DFT results

With G0W0 from r²SCAN (with r²SCAN's spin-orbit coupling added), we obtain for rhombohedral InAl4Sb4As (R3m, no. 160) a theoretical G0W0+SOC direct band gap of 1.11 eV and a theoretical G0W0+SOC direct–fundamental gap difference of 0.00 eV.
With G0W0 from r²SCAN (with r²SCAN's spin-orbit coupling added), we obtain for hexagonal In2GaN3 (P6_1, no. 169) a theoretical G0W0+SOC direct band gap of 1.29 eV and a theoretical G0W0+SOC direct–fundamental gap difference of 0.00 eV.
Calculations on PbMg3Ti4O12 (R-3) with G0W0 from r²SCAN (with r²SCAN's spin-orbit coupling added) yield a theoretical G0W0+SOC direct band gap of 5.17 eV and a theoretical G0W0+SOC direct–fundamental gap difference of 0.45 eV.
Calculations on Bi3SbS6 (Pm) with G0W0 from r²SCAN (with r²SCAN's spin-orbit coupling added) yield a theoretical G0W0+SOC direct band gap of 1.30 eV and a theoretical G0W0+SOC direct–fundamental gap difference of 0.04 eV.
Calculations on LiSnAsTe (I212121) with G0W0 from r²SCAN (with r²SCAN's spin-orbit coupling added) yield a theoretical G0W0+SOC direct band gap of 1.63 eV and a theoretical G0W0+SOC direct–fundamental gap difference of 0.00 eV.
Calculations on orthorhombic silicon carbide (SiC) (Cmc2_1, no. 36) with G0W0 from r²SCAN yield a theoretical G0W0+SOC direct band gap of 4.13 eV and a theoretical G0W0+SOC direct–fundamental gap difference of 0.58 eV.
Calculations on Cd2Sn2TeI6 (P-3m1) with G0W0 from r²SCAN (with r²SCAN's spin-orbit coupling added) yield a theoretical G0W0+SOC direct band gap of 1.53 eV and a theoretical G0W0+SOC direct–fundamental gap difference of 0.00 eV.
Calculations on monoclinic LiGeO2F (C2/m, no. 12) with G0W0 from r²SCAN (with r²SCAN's spin-orbit coupling added) yield a theoretical G0W0+SOC direct band gap of 5.53 eV and a theoretical G0W0+SOC direct–fundamental gap difference of 0.00 eV.